DFT results

| Formula | Symmetry | Case | Functional | Remark | Result |
|---|---|---|---|---|---|
| AsNbO4 | P-4m2 | - | PBEsol | - | density 5.933 g/cm^3; average nearest-neighbour interatomic distance 2.015 Å; unit-cell parameter a 3.501 Å; unit-cell parameter c 5.293 Å; average distance from the As site to its 8 nearest neighbors 2.274 Å |
| Mg14CuCoO16 | P4/mmm | ε_biax = -4.5% in the (001) plane, all other strains zero | PBE | doubtful: a reported test of magnetic order or of stability may not show what is said of it | net magnetization 0.01 μB/atom |
| Ni4SiGe3 | Pm | -2.25% equibiaxial strain in (010) | PBEsol | - | unit-cell parameter a 5.161 Å; b-axis length 3.507 Å; unit-cell parameter c 5.567 Å; density 7.923 g/cm^3; average nearest-neighbour interatomic distance 2.299 Å; shortest center-to-vertex distance in the Si coordination polyhedron 2.251 Å |
| hexagonal lanthanum(III) oxide | - | - | WC | doubtful | directionally averaged hole effective mass (harmonic mean) 1.676 mₑ |